Computed values

* Hf0.5Zr0.5O2 in the polar orthorhombic (Pca2₁) phase with anion-site N (3.12%) and compensating vacancies on 1.56% of the O sites, (111) film at 0% biaxial strain, one quasi-random Hf16Zr16O61N2 cell, single domain, axis 1 the long one and 3 along the polarization as counted from fluorite: DFT (PBEsol) (remark: not checked against measurements) piezoelectric constant d33,f of a clamped film (along its normal) -1.56 pm/V